First-principles data

We ran HSE06 on r2SCAN geometries on Zr-doped cubic SrTiO₃ (Pm-3m) with 12.5% of the Ti sites substituted (2.1×10²¹ cm⁻³) (periodic array of neutral dopants, at the undoped r2SCAN lattice, no spin-orbit coupling) (remark: not checked against measurements; forms that distort the whole host were lower) and found that its ratio of free-carrier concentration in the host bands to dopant concentration is 0.00 and its calculated gap between occupied and unoccupied bands of the doped supercell at the sampled k-points is 3.429 eV.

We ran DFT-r2SCAN on interstitial C near the interface of amorphous HfO2 on amorphous InGaZn4O7 (1.1 Å into the amorphous InGaZn4O7 from interface 2, bonded to 3 O at charge +4, bonded to 1 In + 2 O at charge 0) (remark: one site in one model; includes a wider rearrangement of the stack; the defect moves or rebonds away from this site; not converged with the cell's size; its depth differs with its charge; the same calculation in HSE06 missed its lab check) and found that its effective electron correlation energy, U_eff, of the defect in charge state +2 is 2.02 eV and its effective electron correlation energy, U_eff, of the defect in charge state +1 is -2.00 eV.